We ran PBEsol, Reuss's bound at 300 K on zinc-blende Ge0.5Si0.5 and found that its Reuss bulk modulus at 300 K by PBEsol is 79 GPa.
When Ge1 Ir1 (space group Pnma) is calculated with PBEsol, Reuss's bound at 300 K, the Reuss bulk modulus at 300 K by PBEsol is 180.1 GPa.
When C1 N1 Th2 (space group I41/amd) is calculated with PBEsol, Reuss's bound at 300 K, the Reuss bulk modulus at 300 K by PBEsol is 159.8 GPa.
When Au4 Ca3 Ga5 Zn2 (space group Immm) is calculated with PBEsol, Reuss's bound at 300 K, the Reuss bulk modulus at 300 K by PBEsol is 73.5 GPa.